Simulation summary

At the r2SCAN+rVV10 level, Y2CBr2 in P-3m1 shows a maximum eigenvalue of the hole effective-mass tensor of 27.65 m_0, a VB1–VB2 splitting at the VBM of 0.00 eV, a minimum energy separation to the next conduction band for states near the CBM of 3.23 eV, a minimum splitting between the top two valence bands near the VBM of 0.00 eV, an energy of the lowest opposite-spin conduction state above the conduction band minimum of 0.00 eV and an energy separation between the VBM and the opposite-spin valence band edge of 0.00 eV. At the DFT (r2SCAN) level, Te4S in P3221 shows a maximum eigenvalue of the hole effective-mass tensor of 0.61 m_0, a VB1–VB2 splitting at the VBM of 0.30 eV, a minimum energy separation to the next conduction band for states near the CBM of 0.00 eV, a minimum splitting between the top two valence bands near the VBM of 0.00 eV and a p-type N_v*K* of 18.4. At the r2SCAN+rVV10 level, Mg5GeSb2 in R-3m shows a maximum eigenvalue of the hole effective-mass tensor of 1.10 m_0, a VB1–VB2 splitting at the VBM of 0.25 eV, a minimum energy separation to the next conduction band for states near the CBM of 0.27 eV, a minimum splitting between the top two valence bands near the VBM of 0.16 eV and a conduction-band complexity factor of 3.6. According to r2SCAN+rVV10, the cadmium tin selenide Cd3SnSe5 in P1 has a maximum eigenvalue of the hole effective-mass tensor of 2.38 m_0, a VB1–VB2 splitting at the VBM of 0.09 eV, a minimum energy separation to the next conduction band for states near the CBM of 2.29 eV, a minimum splitting between the top two valence bands near the VBM of 0.04 eV, an energy of the lowest opposite-spin conduction state above the conduction band minimum of 0.00 eV and an energy separation between the VBM and the opposite-spin valence band edge of 0.00 eV. According to DFT (r2SCAN), ordered BSe0.5S0.5 in P3m1 has a maximum eigenvalue of the hole effective-mass tensor of 2.33 m_0, a density of states effective mass of holes m_dh of 1.37 m_0, a VB1–VB2 splitting at the VBM of 0.72 eV, a minimum splitting between the top two valence bands near the VBM of 0.66 eV and a limited DOS effective mass of electrons of 3.15 m_0. According to DFT (r2SCAN), NaTl2VO4 in Imm2 has a maximum eigenvalue of the hole effective-mass tensor of 3.57 m_0, a VB1–VB2 splitting at the VBM of 0.99 eV, a minimum energy separation to the next conduction band for states near the CBM of 0.54 eV and a minimum splitting between the top two valence bands near the VBM of 0.83 eV. At the r2SCAN+rVV10 level, In3PS2 in P3m1 shows a maximum eigenvalue of the hole effective-mass tensor of 1.75 m_0, a VB1–VB2 splitting at the VBM of 0.22 eV, a minimum energy separation to the next conduction band for states near the CBM of 1.35 eV, a minimum splitting between the top two valence bands near the VBM of 0.12 eV and a heavier-carrier mean m* of 0.31 m_0. At the DFT (r2SCAN) level, Bi2GeO5 in Cmc2_1 shows a maximum eigenvalue of the hole effective-mass tensor of 5.89 m_0, a VB1–VB2 splitting at the VBM of 0.49 eV, a minimum energy separation to the next conduction band for states near the CBM of 1.10 eV and a minimum splitting between the top two valence bands near the VBM of 0.26 eV. According to DFT (r2SCAN), the strontium calcium lead sulfide SrCaPb2S4 in P4mm has a maximum eigenvalue of the hole effective-mass tensor of 6.82 m_0, a VB1–VB2 splitting at the VBM of 0.17 eV, a minimum energy separation to the next conduction band for states near the CBM of 0.07 eV, a minimum splitting between the top two valence bands near the VBM of 0.07 eV, an energy of the lowest opposite-spin conduction state above the conduction band minimum of 0.00 eV and an energy separation between the VBM and the opposite-spin valence band edge of 0.00 eV. According to r2SCAN+D4, Sc2O2ICl in P4mm (remark: or more) has a maximum eigenvalue of the hole effective-mass tensor of 50 m_0. According to DFT (r2SCAN), Zn3Be2Te5 in C2 has a maximum eigenvalue of the hole effective-mass tensor of 0.567 m_0, a VB1–VB2 splitting at the VBM of 0.02 eV and a conduction-band complexity factor of 2.3. According to r2SCAN+rVV10, In2TeSe2 in R3m has a maximum eigenvalue of the hole effective-mass tensor of 1.106 m_0, a VB1–VB2 splitting at the VBM of 0.00 eV and an avg. intralayer hole eff. mass of 0.96 m_0. At the r2SCAN+rVV10 level, Na4CuAgSb2 in Amm2 shows a maximum eigenvalue of the hole effective-mass tensor of 1.21 m_0, a VB1–VB2 splitting at the VBM of 0.48 eV, a minimum energy separation to the next conduction band for states near the CBM of 0.05 eV, a minimum splitting between the top two valence bands near the VBM of 0.18 eV, a heavier-carrier mean m* of 0.56 m_0 and an electron vs. hole anisotropy contrast of 9.5. According to r2SCAN+rVV10, orthorhombic Sb2Se3 has a maximum eigenvalue of the hole effective-mass tensor of 2.93 m_0, a VB1–VB2 splitting at the VBM of 0.24 eV, a minimum energy separation to the next conduction band for states near the CBM of 0.00 eV, a minimum splitting between the top two valence bands near the VBM of 0.00 eV, an energy of the lowest opposite-spin conduction state above the conduction band minimum of 0.00 eV and an energy separation between the VBM and the opposite-spin valence band edge of 0.00 eV. According to DFT (r2SCAN), Lu2O2IBr in Pmm2 (remark: or more) has a maximum eigenvalue of the hole effective-mass tensor of 50 m_0. According to r2SCAN+rVV10, the potassium indium telluride KInTe2 in I-4m2 has a maximum eigenvalue of the hole effective-mass tensor of 6.11 m_0, a VB1–VB2 splitting at the VBM of 1.36 eV, a minimum energy separation to the next conduction band for states near the CBM of 1.37 eV and a minimum splitting between the top two valence bands near the VBM of 0.86 eV.